Simulation summary

The (10$\bar{1}$0) surface plane of 2H-zinc sulphide (13.1 Å thick) was studied in PET-OMAD-S+D3(BJ) (machine-learned potential), where its surface energy σ equals 0.74 J m⁻².
The (100) surface plane of orthorhombic Sc$_2$AlN$_3$ (Cmc2$_1$) (16.0 Å thick) was studied in DFT-PBEsol, where its surface energy σ equals 1.57 J m⁻².